First-principles data

β-Si3N4(10-10) with 4.5 NH2 and 4.5 NH per nm², band of the symmetric N-H stretch of hydrogen-bonded NH2 bonded to Si (2 modes per cell) at the reacting site before the step N-H* + SiMe3(NMe2) → N-SiMe3* + HNMe2, 1.3 nm² cell
functional: r²SCAN+rVV10
remark: such values missed their lab check in r2SCAN+rVV10
intensity-weighted mean harmonic frequency: 3424 cm^-1
ω_harm (D in place of H): 2480 cm^-1

Si(100)-(2×1), with one OH and one H on each dimer, and every OH on the same side of the row, band of the torsion of OH bonded to Si (one mode per cell) at the reacting site before the step O-H* + O-MoO2Cl* → (O)2MoO2* + HCl (earlier: MoO2Cl2 binds at O-H and loses Cl as HCl), 1.2 nm² cell
functional: DFT (PBEsol)
remark: another conformer than in r2SCAN+rVV10
harmonic normal-mode frequency: 648 cm^-1

amorphous InGaZnO4 slab bearing 6.9 OH per square nanometer of surface, band of the Si-O stretch of O bonded to Ga and Si (one mode per cell) at the reacting site before the step O-H* + O-Si(SiCl3)Cl2* → (O)2Si(SiCl3)Cl* + HCl (earlier: Si2Cl6 binds at O-H and loses Cl as HCl; SiCl3 = trichlorosilyl), 1.2 nm² surface cell
functional: DFT (PBEsol)
remark: such values missed their lab check in r2SCAN+rVV10; one small patch, and a learned potential made the glass
harmonic normal-mode frequency: 1043 cm^-1

HZO (HfZrO4) (space group Pc), pair made of tantalum on the hafnium site and a hydrogen interstitial, polar orthorhombic phase, Hf and Zr in alternate (001) planes, charge -1, C1 symmetry, local vibrational mode: the 2nd highest of 3
functional: r2SCAN meta-GGA
mode frequency (harmonic): 1450 cm^-1
harmonic vibrational frequency of the deuterated defect (H → D): 1040 cm^-1

bare bixbyite In2O3(111), band of the Hf-Cl stretch of Cl bonded to Hf (mixed with the In-O stretch of O bonded to Hf and two In; the higher in wavenumber of 2 such; one mode per cell) at the reacting site after the step HfCl4 → HfCl3* + Cl*, 1.8 nm² cell
functional: r²SCAN+rVV10
remark: such values missed their lab check in r2SCAN+rVV10; the product may have lower forms
harmonic normal-mode frequency: 386 cm^-1

monoclinic zirconium oxide (space group P21/c), pair made of calcium on the zirconium site and nitrogen on the oxygen site, charge +3, at a 3-fold site of O, C1 symmetry, local vibrational mode: the 2nd highest of 3, mainly a stretch of O-N
functional: HSE06 at r²SCAN's lattice
remark: its lab check passed, but had no case like this; the structure may be metastable in r2SCAN
mode frequency (harmonic): 1311 cm^-1

bare ruthenium (0001) substrate, band of the rock of CH3 bonded to three Ru (the higher in wavenumber of 2 such; one mode per cell) at the reacting site after the step InMe3 → InMe2* + Me*, 1.0 nm² surface cell
functional: rev-vdW-DF2
remark: such values missed their lab check in r2SCAN+rVV10; the product may have lower forms
harmonic normal-mode frequency: 460 cm^-1

OH/H-terminated AlN(10-10) (one OH on each surface Al, one H on each surface N), band of the antisymmetric Mo-O stretch of O bonded to Mo (mixed with the bend of NH bonded to three Al; one mode per cell) at the reacting site after the step O-H* + MoO2Cl2 → O-MoO2Cl* + HCl, 0.9 nm² surface cell
functional: DFT (PBEsol)
remark: the product may have lower forms
harmonic normal-mode frequency: 948 cm^-1

Ge(100)-(2×1), with one H on each dimer atom, band of the antisymmetric deformation of CH3 bonded to N (mixed with the antisymmetric deformation of CH3 bonded to C; 2 modes per cell) at the reacting site after the step Ge-H* + Hf(NEtMe)4 → Ge-NEtMe* + HfH(NEtMe)3, 1.3 nm² cell
functional: rev-vdW-DF2
remark: the product may have lower forms
intensity-weighted mean harmonic frequency: 1434 cm^-1

α-cristobalite SiO2(101) with 4.9 single silanols per nm², gain peak (mostly the antisymmetric C-H stretch of CH2 bonded to C and O) in the infrared difference spectrum (after less before, reacting groups only, field normal to the surface, 20 cm-1 line width) of the step O-H* + Hf(OEt)4 → O-Hf(OEt)3* + EtOH, 1.6 nm² cell
functional: r²SCAN+rVV10
remark: such values missed their lab check in r2SCAN+rVV10; the product may have lower forms
harmonic normal-mode frequency: 3020 cm^-1

wurtzite ZnO (space group P63mc), N on O's site next to a vacancy of O, charge +2, Cs symmetry, local vibrational mode: the only one
functional: RPBE at r²SCAN's lattice
remark: its lab check passed, but had no case like this
mode frequency (harmonic): 670 cm^-1

hexagonal lanthanum(III) oxide, pair made of yttrium on the lanthanum site and an oxygen interstitial, charge -2, at a 4-fold site of O, C1 symmetry, local vibrational mode: the only one, mostly of atoms other than the defect's O
functional: HSE06 at r²SCAN's lattice
remark: its lab check passed, but had no case like this; the structure may be metastable in r2SCAN
mode frequency (harmonic): 594 cm^-1